crystal	space group	method	result
Mg2PN3	Cmc21	r²SCAN	mass density 3.12 g/cc; decomposition energy ΔE_d (compound minus competing phases) -244 meV per atom; crystal binding energy relative to isolated atoms 4.65 eV per atom
BaGd2O4	Pnma	r²SCAN	bulk elastic modulus 117 GPa